Calculated properties

crystal; symmetry; case; functional; result; observed
triclinic gallium vanadate (GaVO4); P1; -; DFT (PBEsol); "theoretical density 4.317 g/cc; nearest-neighbor distance averaged over all atoms 1.752 angstrom; unit-cell parameter a 6.085 angstrom; unit-cell parameter b 6.770 angstrom; c 7.965 angstrom; mean radius of the first coordination shell around the vanadium site 1.983 angstrom"; -
rhombohedral PtNi; R-3m; opposite spins on successive (10-11) layers; DFT (PBEsol); "theoretical density 16.31 g/cc; nearest-neighbor distance averaged over all atoms 2.590 angstrom"; -
Pb2Mg2S3Se; R3m; -; DFT (PBEsol); "theoretical density 5.969 g/cc; nearest-neighbor distance averaged over all atoms 2.734 angstrom; unit-cell parameter a 3.941 angstrom; c 39.59 angstrom; Mg-site bond length averaged over the 6 nearest neighbours 2.677 angstrom"; -
trigonal Al2H2FBr3; P3m1; -; HSE06+D3; "theoretical density 4.152 g/cc; nearest-neighbor distance averaged over all atoms 2.225 angstrom; unit-cell parameter a 3.310 angstrom; c 13.27 angstrom; Al-site bond length averaged over the 3 nearest neighbours 1.911 angstrom"; -
trigonal Ba3CaHf2O8; P-3m1; -; HSE06 hybrid DFT; "theoretical density 6.186 g/cc; nearest-neighbor distance averaged over all atoms 2.093 angstrom; unit-cell parameter a 6.146 angstrom; c 7.690 angstrom; Hf-site bond length averaged over the 4 nearest neighbours 1.932 angstrom"; -
hexagonal tungsten (W); P63/mmc; -; r2SCAN meta-GGA; "theoretical density 18.74 g/cc; nearest-neighbor distance averaged over all atoms 2.755 angstrom; unit-cell parameter a 2.755 angstrom; c 4.956 angstrom; smallest separation between any tungsten atom and another atom 2.755 angstrom"; W (Im-3m): density = 19.3 g/cm³ (bulk)
monoclinic TiMoSe4; P2/m; -; rev-vdW-DF2; "theoretical density 6.158 g/cc; nearest-neighbor distance averaged over all atoms 2.548 angstrom; unit-cell parameter a 5.894 angstrom; unit-cell parameter b 3.410 angstrom; c 6.168 angstrom; β (conventional cell) 90.18 °"; -
tetragonal Nb2Co4AlGa; I-4m2; -; r2SCAN meta-GGA; "theoretical density 8.440 g/cc; nearest-neighbor distance averaged over all atoms 2.517 angstrom; unit-cell parameter a 5.537 angstrom; c 13.30 angstrom"; -